formula	symmetry	system	method	work function [eV]
tetragonal Al8Fe4Sc (110) surface	I4/mmm	outermost layer 2 Fe, subsurface 2 Al	r²SCAN	4.10
orthorhombic MoW5 (001) surface	Cmmm	outermost layer 3 W, subsurface W2Mo	r²SCAN	4.87
SrCo2Al9	P6/mmm	(0001) surface, ending in 6 Al over SrCo2Al3	r²SCAN	4.56
hexagonal InCu4Mn (0001) surface	P6_3mc	outermost layer 3 Cu, subsurface Mn	r²SCAN	4.73
tetragonal AgPdCaGe2 (101) surface	I-4m2	outermost layer half a plane of Ca, subsurface Ag	r²SCAN	3.03
Ti4O	Pmmm	(011) surface, ending in 2 Ti over Ti2O	r²SCAN	3.97
YCoIn5	P4/mmm	(001) surface, ending in 2 In over Co	r²SCAN	4.02
TmMnGe	P-62m	(0001) surface, ending in Tm3Ge over Mn3Ge2	r²SCAN	3.51